DFT results

We ran vdW-DF-cx on a neutral Ga interstitial in InGaNAs in Pmm2 (32-atom cell) and found that its DOS within ~0.4 eV of E_F is 0.158 states/eV per atom.
We ran HSE06 on Co5Se8 in F-43m and found that its DOS within ~0.4 eV of E_F is 0.349 states/eV per atom.
When Ni3AuInBi in P3m1 is calculated with PBEsol, the DOS within ~0.4 eV of E_F is 0.568 states/eV per atom.
We ran TASK on a bismuth dopant on a silicon site (BiSi) (next to 2 C) in SnSi₄C₂Ge₃ in Cm, no. 8 (1 of 12 replaced) and found that its DOS within ~0.4 eV of E_F is 0.132 states/eV per atom.
We ran HSE06 on a silicon dopant on a germanium site (SiGe) in Mn₂Ge in P6₃/mmc, no. 194 (1 of 12 replaced) and found that its DOS within ~0.4 eV of E_F is 0.329 states/eV per atom, its spin polarization ratio near the Fermi energy is -24.91 %, its total magnetic moment per cell is 77.74 Bohr magnetons and its maximum site-projected spin moment is 3.504 Bohr magnetons.
When a neutral vacancy on the nickel sublattice (VNi) (7-fold site) in Ca₃Pt₂Ni₇ in R-3m, no. 166 (36 atoms/cell) is calculated with HSE12, the DOS within ~0.4 eV of E_F is 0.216 states/eV per atom, the spin polarization ratio near the Fermi energy is 10.66 %, the total magnetic moment per cell is 15.09 Bohr magnetons and the maximum site-projected spin moment is 0.942 Bohr magnetons.
We ran PBEsol on Pt substituting for Rh (next to 12 Ir) in Ir7Rh3 in P-1 (1 in 9) and found that its DOS within ~0.4 eV of E_F is 1.077 states/eV per atom.
We ran HSE06 on an yttrium dopant on a zirconium site (YZr) (14-fold site) in Zr₃Pt₅ in P4/mmm, no. 123 (1 of 12 replaced) and found that its DOS within ~0.4 eV of E_F is 0.367 states/eV per atom.
We ran HSE06 on Ta4Mo2RuCo in R-3m and found that its DOS within ~0.4 eV of E_F is 0.289 states/eV per atom, its spin polarization ratio near the Fermi energy is 23.85 % and its maximum site-projected spin moment is 1.833 Bohr magnetons.
We ran mBEEF on a lead dopant on an arsenic site (PbAs) in LaRhAsO in P4/nmm, no. 129 (1 of 8 replaced) and found that its DOS within ~0.4 eV of E_F is 0.395 states/eV per atom.
We ran optPBE-vdW on SrCaAg₄ in C2, no. 5 and found that its DOS within ~0.4 eV of E_F is 0.398 states/eV per atom.
When a hafnium dopant on a niobium site (HfNb) (site 2 of 2) in NbRh in Pmma, no. 51 (1 of 12 replaced) is calculated with r²SCAN+SOC, the DOS within ~0.4 eV of E_F is 0.853 states/eV per atom.